Simulation summary

reaction of HF with the aluminum silicate model compound Al(OH)2(H2O)-OSi(OH)3 to break the Al–O bond under aqueous conditions, 1 M etchant, 3 more waters treated explicitly, bond from the metal to the incoming group forms first | PBE0-D3(BJ)/SMD//B3LYP-D4 (remark: this method missed its lab check; the metal has fewer neighbors than in many solids, so may react far more easily than its film; the metal may hold too few waters; ωB97M-V's barriers on metals are below measured ones; forms with a further bridge, which can be much lower, were left out) | ΔG‡(25 °C, largest rise from reactants or any earlier minimum): 42.9 kJ/mol | base-10 logarithm of the per-bond Eyring rate in s⁻¹ at 25 °C and an etchant concentration of 1 mol L⁻¹: 5.3